| Compound | System | Theory | Remark | ¹⁷O quadrupole coupling constant (C_Q) [MHz] | EFG tensor asymmetry |
|---|---|---|---|---|---|
| amorphous InGaZnO4 quenched at 3 K/ps | O atom (bonded to 2 In and 2 Zn; to 1 In and 2 Zn without the defect; 3.79 Å from the defect) at an O vacancy holding one H (charge +1; as H on metal; the missing O was bonded to 2 Ga and 1 Zn; nearest metals Ga at 1.7 Å, Zn at 1.8 Å, Ga at 2.1 Å, Zn at 3.6 Å and In at 3.6 Å) | DFT-r2SCAN | such values missed their lab check; a learned potential made the glass; includes a lasting rearrangement of the glass | -2.21 | 0.34 |